Computed values

HSE06 predicts that Y_Gd in GdAl₂Si₂ (P-3m1, No. 164) (site fraction 1/6) has a substitution energy of -0.10 eV.
r2SCAN+D3(BJ)-ATM gives Ca_Mg in Mg₂C₃ (magnesium sesquicarbide) (C2/m, No. 12) (site fraction 1/24) a substitution energy of -0.66 eV.
PBEsol gives Cu_Co (next to 4 Co and 8 Pt) in FeCo₃Pt₄ (I4/mmm, No. 139) (site fraction 1/12) a substitution energy of 0.00 eV.
optB88-vdW predicts that Au_Nb (site 1 of 2) in BiNbO₄ (bismuth niobate) (P-1, No. 2) (site fraction 1/4) (remark: doubtful: it includes the strain energy of another functional's geometry) has a substitution energy of 10.39 eV.
PBEsol predicts that Ga_Si (site 9 of 10) in Sn₃GeSi₁₀ (Cm, No. 8) (site fraction 1/50) has a substitution energy of -0.11 eV.
HSE06 gives a vanadium-for-Cr substitution in ScCrO₄ (Cmcm, No. 63) (site fraction 1/6) (remark: doubtful: it includes the strain energy of another functional's geometry) a substitution energy of -3.55 eV.
mBEEF predicts that Os_Fe in FeAl₃ (iron trialuminide) (P4₂/mnm, No. 136) (site fraction 1/8) has a substitution energy of -0.49 eV.
MACE-MPA-0 (machine-learned potential) predicts that Cr_Sn in chalcopyrite zinc tin phosphide (site fraction 1/8) has a substitution energy of 0.86 eV.
SevenNet-0 (machine-learned potential) predicts that Lu substituting for Sc in ScIrRh6 (Fm-3m) (1 in 4) has a substitution energy of -0.16 eV.
PBEsol gives Ga_Al (site 1 of 3) in CuAl₅ (P4/mmm, No. 123) (site fraction 1/20) a substitution energy of 0.03 eV.
BLYP predicts that La_Zr in AlB2-type zirconium diboride (P6/mmm, No. 191) (site fraction 1/8) (remark: doubtful: it includes the strain energy of another functional's geometry) has a substitution energy of 3.75 eV.
LDA predicts that Zn_Ga (site 1 of 4) in Mg₂Ga₉Al (P4/mmm, No. 123) (site fraction 1/18) (remark: doubtful: it includes the strain energy of another functional's geometry) has a substitution energy of 0.04 eV.